Calculated properties

CuRu<sub>3</sub>Y<sub>2</sub> (space group R-3m)
functional: DFT-PBEsol
remark: without LO-TO splitting
highest phonon wavenumber at q = 0 (without LO–TO splitting): 272 cm⁻¹

PdSe<sub>2</sub>Br<sub>2</sub>Cl<sub>4</sub> (space group P-1), under 4 GPa
functional: rVV10
lowest q = 0 optical phonon frequency ν<sub>opt</sub> (minus sign if imaginary): 50.64 cm⁻¹

Ag<sub>2</sub>RuW (space group Cmcm)
functional: DFT (r2SCAN)
E<sub>f</sub>: 0.54 eV/atom

In<sub>4</sub>Al<sub>2</sub>As<sub>3</sub>Bi<sub>3</sub> (space group P3m1)
functional: DFT-PBEsol
arithmetic mean of the Voigt and Reuss shear moduli: 16.60 GPa
VRH Young's modulus: 44.34 GPa
elastic modulus C<sub>11</sub>: 63.85 GPa
elastic modulus C<sub>12</sub>: 35.60 GPa
elastic modulus C<sub>13</sub>: 30.03 GPa
elastic modulus C<sub>33</sub>: 88.10 GPa

Hf3ZrRh2 (space group P4/mmm)
functional: DFT-PBEsol
DOS within ~0.2 eV of E<sub>F</sub>: 0.784 states/eV per atom
arithmetic mean of the Voigt and Reuss shear moduli: 58.61 GPa
VRH Young's modulus: 155.5 GPa
elastic modulus C<sub>11</sub>: 235.6 GPa
elastic modulus C<sub>12</sub>: 128.0 GPa
elastic modulus C<sub>13</sub>: 109.7 GPa

Cu<sub>3</sub>AgNi (space group Imm2), (001)-plane biaxial strain: -3%
functional: hybrid DFT (HSE06)
DOS within ~0.2 eV of E<sub>F</sub>: 0.287 states/eV per atom
total energy per atom referenced to zero strain: 8.941 meV per atom
average in-plane stress (σ<sub>xx</sub> + σ<sub>yy</sub>)/2 (tensile > 0): -3.057 GPa

ordered Ta<sub>0.5</sub>Nb<sub>1.5</sub>Au<sub>3</sub> (space group Amm2)
functional: hybrid DFT (HSE06)
calculated E<sub>g</sub>: 0.00 eV

ZnCsSbBrCl<sub>5</sub> (space group P1)
functional: DFT (LDA)
remark: doubtful: it includes the strain energy of another functional's geometry
E<sub>f</sub>: -1.35 eV/atom

Hg4ZnSSe4 (space group R3m)
functional: SCAN+rVV10
remark: doubtful: it includes the strain energy of another functional's geometry
E<sub>f</sub>: -0.27 eV/atom

MoYSi (space group P4/nmm)
functional: hybrid DFT (HSE06)
elastic modulus C<sub>44</sub>: 84.49 GPa
largest single-site spin moment (m<sub>max</sub>): 0.196 μ_B

Heusler GaCo<sub>2</sub>Hf
functional: SOGGA
DOS within ~0.2 eV of E<sub>F</sub>: 0.443 states/eV per atom
average band velocity magnitude at E<sub>F</sub>: 3.290 10⁵ m/s
spin polarization near the Fermi level: 56.92 %
largest single-site spin moment (m<sub>max</sub>): 0.553 μ_B

InZnLa<sub>2</sub> (space group Pmm2)
functional: r2SCAN+rVV10
E<sub>f</sub>: -0.47 eV/atom